Computed values

crystal	symmetry	system	method	electronic density of states near the Fermi level (within about 0.4 eV) [states/eV per atom]
Cd₂AsBr	No. 156	neutral As(Cd) center (4-fold site), periodic cell with 36 atoms	PBEsol	0.162